crystal  space group  system  method  result
HfSeS  P3m1  atomically thin sheet, number of layers: 1  HSE06@PBE  calculated smallest direct gap 2.595 eV
Be3ZnS2Se2(11-20) surface  R3m  5.4-Å-thick slab  WC  electron affinity 4.41 eV
Ta2Nb4CN2  C2  lead replacing niobium (site 1 of 2), x_Pb = 8.33%  optB86b-vdW  density of states within about 0.4 eV of the Fermi level 0.430 states/eV per atom
Hg3Zn2SeTe4  Cm  -  PET-OMat-S+D3(BJ) (machine-learned potential)  lowest optical phonon at the zone centre (negative if imaginary) 17.20 cm⁻¹